When AlAuS₂ (#84) is calculated with PET-OMat-S (machine-learned potential), the minimum optical phonon frequency ω_min at the Γ point (imaginary modes negative) is 49.93 cm⁻¹.

We ran PET-OMAD-S (machine-learned potential) on CuLuBaS₂Te (#63) and found that its minimum optical phonon frequency ω_min at the Γ point (imaginary modes negative) is 22.11 cm⁻¹.

When Hg2ZnSTe2 (I-4m2) is calculated with DFT (PBEsol), the minimum optical phonon frequency ω_min at the Γ point (imaginary modes negative) is 24.15 cm⁻¹.

When Nb3Cu (Cmmm) is calculated with DFT (PBEsol), the minimum optical phonon frequency ω_min at the Γ point (imaginary modes negative) is 89.02 cm⁻¹.

We ran HSE06 hybrid DFT on Rh₃W (#221) and found that its minimum optical phonon frequency ω_min at the Γ point (imaginary modes negative) is 88.13 cm⁻¹.

We ran PET-OMat-S (machine-learned potential) on ZnAg₄Hf (#216) and found that its minimum optical phonon frequency ω_min at the Γ point (imaginary modes negative) is -46.46 cm⁻¹.

We ran HSE06 hybrid DFT on Pt₇Mo (#187) and found that its minimum optical phonon frequency ω_min at the Γ point (imaginary modes negative) is 18.92 cm⁻¹.

We ran SevenNet-l3i5 (machine-learned potential) on TaCoAl (P-62m) and found that its minimum optical phonon frequency ω_min at the Γ point (imaginary modes negative) is 87.07 cm⁻¹.

When Al₃InN₂As₂ (#8) is calculated with MACE-MPA-0 (machine-learned potential) (remark: doubtful: it relaxed to a cell whose proportions differ from the given one's by over 8%), the minimum optical phonon frequency ω_min at the Γ point (imaginary modes negative) is 64.53 cm⁻¹.

When Ir₆HfGe₆ (#191) is calculated with PET-OMat-S (machine-learned potential), the minimum optical phonon frequency ω_min at the Γ point (imaginary modes negative) is -119.8 cm⁻¹.

We ran PET-MAD-S 1.6 (machine-learned potential) on AgNCO (#160) and found that its minimum optical phonon frequency ω_min at the Γ point (imaginary modes negative) is 69.70 cm⁻¹.

We ran DFT (PBEsol) on K2UO4 (I4/mmm) (+3% biaxial strain in the (100) plane) and found that its minimum optical phonon frequency ω_min at the Γ point (imaginary modes negative) is 79.89 cm⁻¹, its average ε_∞ is 3.760 and its n_avg (long-wavelength limit, mean over directions) is 1.939.

We ran SevenNet-0 (machine-learned potential) on GaMnSr (#129) and found that its minimum optical phonon frequency ω_min at the Γ point (imaginary modes negative) is 70.62 cm⁻¹.

When Cu₂RuIr₃ (#99) is calculated with SevenNet-l3i5 (machine-learned potential), the minimum optical phonon frequency ω_min at the Γ point (imaginary modes negative) is 64.46 cm⁻¹.

We ran MACE-MPA-0 (machine-learned potential) on ZrAgSn (I4/mmm) and found that its minimum optical phonon frequency ω_min at the Γ point (imaginary modes negative) is 66.38 cm⁻¹.

When Ni₃CoFe₂ (#10) is calculated with PET-OMat-S (machine-learned potential), the minimum optical phonon frequency ω_min at the Γ point (imaginary modes negative) is 116.7 cm⁻¹.

We ran DFT (PBEsol) on BiIn₂AgSe₂ (#119) and found that its minimum optical phonon frequency ω_min at the Γ point (imaginary modes negative) is 20.05 cm⁻¹.

When Rb2SiH6 (Fm-3m) is calculated with BLYP, the minimum optical phonon frequency ω_min at the Γ point (imaginary modes negative) is 74.33 cm⁻¹.

We ran HSE06+D3(BJ) on C₃₀H₁₀F₆N₂O₄S₂ (#14) (at p = 4 GPa) (remark: doubtful: the cell isn't fully relaxed) and found that its minimum optical phonon frequency ω_min at the Γ point (imaginary modes negative) is 47.24 cm⁻¹.

We ran r2SCAN meta-GGA on Ti₂N₂S (#36) (-2% uniaxial strain parallel to [001]) and found that its minimum optical phonon frequency ω_min at the Γ point (imaginary modes negative) is 80.00 cm⁻¹, its average ε_∞ is 7.240 and its n_avg (long-wavelength limit, mean over directions) is 2.691.

When Ru₂EuSiP (#107) is calculated with PET-OMat-S (machine-learned potential), the minimum optical phonon frequency ω_min at the Γ point (imaginary modes negative) is 106.2 cm⁻¹.

We ran PET-OMat-S (machine-learned potential) on CrMoSi2C4 (P3m1) and found that its minimum optical phonon frequency ω_min at the Γ point (imaginary modes negative) is 49.34 cm⁻¹.

When HfV5 (Cmmm) is calculated with MACE-MPA-0 (machine-learned potential), the minimum optical phonon frequency ω_min at the Γ point (imaginary modes negative) is 93.39 cm⁻¹.

When NiCu₃Zr₁₂ (#139) is calculated with DFT (PBEsol), the minimum optical phonon frequency ω_min at the Γ point (imaginary modes negative) is 58.80 cm⁻¹.

We ran PET-OMat-S (machine-learned potential) on CdBe4SSe4 (R3m) and found that its minimum optical phonon frequency ω_min at the Γ point (imaginary modes negative) is 37.30 cm⁻¹.

We ran MACE-MPA-0 (machine-learned potential) on Ru2Co3PtAl2 (Pmmm) and found that its minimum optical phonon frequency ω_min at the Γ point (imaginary modes negative) is 81.04 cm⁻¹.

We ran DFT (PBEsol) on Hf2MoIn (P4/mmm) and found that its minimum optical phonon frequency ω_min at the Γ point (imaginary modes negative) is 92.06 cm⁻¹.

When NiV₇ (#229) is calculated with HSE06 hybrid DFT, the minimum optical phonon frequency ω_min at the Γ point (imaginary modes negative) is 113.1 cm⁻¹.

We ran SevenNet-l3i5 (machine-learned potential) on FeMo₄Cr₅ (#123) and found that its minimum optical phonon frequency ω_min at the Γ point (imaginary modes negative) is 63.01 cm⁻¹.

We ran PET-OMAD-S (machine-learned potential) on Nb2PbC (P63/mmc) and found that its minimum optical phonon frequency ω_min at the Γ point (imaginary modes negative) is 44.40 cm⁻¹.

When MnCu3Al2 (P4/mmm) is calculated with DFT (PBEsol) (remark: not the ground state), the minimum optical phonon frequency ω_min at the Γ point (imaginary modes negative) is 121.7 cm⁻¹.

When La2Pd6In (P-3m1) is calculated with HSE06 hybrid DFT, the minimum optical phonon frequency ω_min at the Γ point (imaginary modes negative) is 74.18 cm⁻¹.